Calculated properties

1. CsZnPO4 [Pnma]: DFT-r2SCAN electronic band gap at the r2SCAN level without SOC 4.78 eV
2. NiZnSn [F$\bar{4}$3m]: DFT-r2SCAN ε$_1$ at 633 nm -4.3, imaginary part of the dielectric function at 633 nm 9.7
3. Cs3Pu2ZrTe6 [C2/m]: DFT-HSE06 calculated smallest direct band-gap energy E$_g$,dir 0.60 eV
4. Sr$_2$SeF$_2$ [I4/mmm]: DFT-r2SCAN V$_{zz}$ at the Sr nucleus 1.82 ×10²¹ V/m², EFG asymmetry parameter η at the Sr site 0.00, magnitude of the Sr quadrupole coupling constant 13.4 MHz, maximum strontium nuclear quadrupole resonance (NQR) frequency 2.23 MHz, V$_{zz}$ at the Se nucleus 0.61 ×10²¹ V/m², EFG asymmetry parameter η at the Se site 0.00
5. EuMnOTe$_2$ [C2/m]: r2SCAN+U Curie temperature 293 K, magnetic transition temperature from mean-field theory (MFT) 386 K, Curie–Weiss temperature 162 K, width of the magnon spectrum 98 meV
6. Sc$_2$PtZn [Fm$\bar{3}$m]: DFT-r2SCAN average QTAIM charge of Sc 1.59 e, average QTAIM charge of Pt -2.38 e, average QTAIM charge of Zn -0.80 e
7. ErRh3B2 [P6/mmm]: DFT-r2SCAN mean atoms-in-molecules (AIM) basin volume for Er 14.4 Å3, mean atoms-in-molecules (AIM) basin volume for Rh 15.9 Å3, mean atoms-in-molecules (AIM) basin volume for B 7.8 Å3
8. BaRuN$_3$ [Cmcm]: DFT-r2SCAN Im ε$_{inter}$ at ħω = 0.5 eV 17, Im ε$_{inter}$ at ħω = 0.75 eV 6.0, Im ε$_{inter}$ at ħω = 1 eV 9.2, Im ε$_{inter}$ at ħω = 1.25 eV 20, Im ε$_{inter}$ at ħω = 1.5 eV 25, Im ε$_{inter}$ at ħω = 2 eV 13
9. K$_3$NpSe$_4$ [P2/c]: r2SCAN+rVV10 K 3p PDOS per atom integrated over occupied states 6.0, potassium 3p band centre (filled states only, valence band top at zero) -13.04 eV, Np 6d PDOS per atom integrated over occupied states 2.5, Np 5f PDOS per atom integrated over occupied states 3.9, neptunium 5f band centre (filled states only, valence band top at zero) -0.90 eV, Se 4p PDOS per atom integrated over occupied states 4.7
10. WIr2 [Cmcm]: DFT-r2SCAN nearest-neighbour Ir–Ir distance 2.69 angstrom, shortest W–Ir distance 2.69 angstrom
11. C$_7$H$_6$O$_2$ [P2$_1$/c]: r2SCAN+rVV10 shortest H–O distance 1.00 angstrom, shortest C–H distance 1.08 angstrom, shortest C–O distance 1.24 angstrom, nearest-neighbour C–C distance 1.38 angstrom
12. FrTaF6 [R-3]: r2SCAN shifted to the HSE06 gap lowest photon energy with direct absorption coefficient α$_{dir}$ ≥ 1 μm⁻¹ 8.67 eV, calculated onset energy in excess of the band gap E$_g$ 0.08 eV, lowest photon energy with direct absorption coefficient α$_{dir}$ ≥ 10 μm⁻¹ 8.71 eV, direct absorption coefficient at 589 nm 0.00 per μm, ideal solar cell efficiency for a 0.5 μm thick absorber with direct absorption only 0.0 %